Simulation summary

| Compound | Space group | System | Method | Result |
|---|---|---|---|---|
| TaWN2 (110) surface | Cmc21 | 12.2 Å film | r2SCAN | density of states within about 0.2 eV of the Fermi level 0.375 states/eV per atom |
| CrPd4 | - | (001) thin film, about 8 Å thick, with Mo for the outermost Cr | PBEsol | density of states within about 0.2 eV of the Fermi level 1.001 states/eV per atom; spin polarisation near the Fermi level 9.53 %; largest spin moment on one atom 3.082 μB |
| 9R Li | R-3m | (0001) surface, 22.3 Å film | vdW-DF | density of states within about 0.2 eV of the Fermi level 0.492 states/eV per atom |
| Mg2Ga | R32 | (10-10) surface, 9.2 Å film | r2SCAN | density of states within about 0.2 eV of the Fermi level 0.378 states/eV per atom |